Calculations on a Te(B) center (site 2 of 3) in YB4 (P4/mbm) (1 out of 32) with GGA-PBEsol yield a density of states within about 0.4 eV of the Fermi level of 0.141 states/eV per atom. Calculations on Y2AgGe2 (P4/mbm) with r²SCAN+SOC yield a density of states within about 0.4 eV of the Fermi level of 0.405 states/eV per atom. With HISS, we obtain for Ti3Hf2C2N3 (C2) a density of states within about 0.4 eV of the Fermi level of 0.270 states/eV per atom. With HSE06+D3(BJ), we obtain for TaMo3Se6Te2 (P-6m2) (remark: doubtful: the cell's symmetry or starting geometry may have kept it from a lower structure) a density of states within about 0.4 eV of the Fermi level of 0.207 states/eV per atom. With GGA-PBEsol, we obtain for a Rh(In) center in hexagonal Ni3In (1 out of 6) a density of states within about 0.4 eV of the Fermi level of 1.288 states/eV per atom and a largest spin moment on one atom of 0.299 μB. Calculations on a Te(S) center (site 6 of 6) in TaWS3Se (Pm) (1 out of 12) with r²SCAN+D3(BJ) (remark: doubtful: the cells may differ in a second way, such as a distortion that only some of them made, so their differences needn't come from the stated change) yield a density of states within about 0.4 eV of the Fermi level of 0.394 states/eV per atom. With GGA-PBEsol, we obtain for a neutral V(Ni) center (site 2 of 2) in FePdNi6 (P-6m2) (24-atom simulation cell) a density of states within about 0.4 eV of the Fermi level of 1.213 states/eV per atom, a spin polarisation near the Fermi level of -61.22 %, a net spin moment of the cell of 20.53 μB and a largest spin moment on one atom of 2.949 μB. Calculations on a neutral Pd vacancy in BaPd2Ge (P63/mmc) (32-atom cell) with HSE yield a density of states within about 0.4 eV of the Fermi level of 0.486 states/eV per atom. Calculations on a neutral V(Mg) center (next to 10 Mg and 2 Zn) in Mg5Zn (R32) (48-atom simulation cell) with HSE (remark: doubtful) yield a density of states within about 0.4 eV of the Fermi level of 0.286 states/eV per atom. Calculations on Ta substituting for Hf in HfIrRhSn (I-4m2) (1 in 8) with mBEEF yield a density of states within about 0.4 eV of the Fermi level of 0.475 states/eV per atom. With GGA-PBEsol, we obtain for a Nb(Zr) center in ZrIr2 (I41/amd) (1 out of 8) a density of states within about 0.4 eV of the Fermi level of 0.567 states/eV per atom. Calculations on a neutral Hf vacancy in Ti5Hf2C2N5 (C2/m) (42-atom cell) with HSE yield a density of states within about 0.4 eV of the Fermi level of 0.225 states/eV per atom. Calculations on TaW3S7Se (Pm) with rVV10 yield a density of states within about 0.4 eV of the Fermi level of 0.287 states/eV per atom. With HSE, we obtain for Ca substituting for Nb (site 2 of 2) in NbSe2 (P63/mmc) (1 in 12) a density of states within about 0.4 eV of the Fermi level of 0.459 states/eV per atom. With r²SCAN+D3(BJ)-ATM, we obtain for a neutral V(Ag) center (next to 4 Ag, 8 Ba and 2 Pd) in Ba6PdAg5 (C2/m) (36-atom simulation cell) a density of states within about 0.4 eV of the Fermi level of 0.748 states/eV per atom. With rVV10, we obtain for a Cu(Au) center in AuF2 (Cmce) (1 out of 8) a density of states within about 0.4 eV of the Fermi level of 0.299 states/eV per atom, a net spin moment of the cell of 0.000 μB and a largest spin moment on one atom of 0.521 μB. Calculations on Be substituting for Cr in C11b Cr2Al (I4/mmm) (1 in 18) with HSEsol yield a density of states within about 0.4 eV of the Fermi level of 0.422 states/eV per atom. Calculations on MgAg2AsS4 (I-4) with HSE yield a density of states within about 0.4 eV of the Fermi level of 0.293 states/eV per atom. With GGA-PBEsol, we obtain for a P(B) center in Co2B (I4/mcm) (1 out of 8) a density of states within about 0.4 eV of the Fermi level of 1.076 states/eV per atom, a spin polarisation near the Fermi level of -44.82 %, a net spin moment of the cell of 13.23 μB and a largest spin moment on one atom of 0.938 μB. With WC, we obtain for Hf2Ni (I4/mcm) a density of states within about 0.4 eV of the Fermi level of 1.151 states/eV per atom. With HISS, we obtain for Mo7Ag (C2/m) a density of states within about 0.4 eV of the Fermi level of 0.442 states/eV per atom. With optPBE-vdW, we obtain for a neutral V(Ba) center in BaInO3 (Pm-3m) (35-atom simulation cell) a density of states within about 0.4 eV of the Fermi level of 1.073 states/eV per atom. With HISS, we obtain for a neutral V(In) center (10-fold site) in Sr2Ag3In6 (P31m) (33-atom simulation cell) a density of states within about 0.4 eV of the Fermi level of 0.370 states/eV per atom. With HSE, we obtain for a neutral Al-on-Pd antisite in Sr2PdAl (R3m) (28-atom cell) (remark: doubtful) a density of states within about 0.4 eV of the Fermi level of 0.705 states/eV per atom.